When orthorhombic Na2SnI4 (No. 65) is calculated with LDA, the bulk modulus is 16 GPa.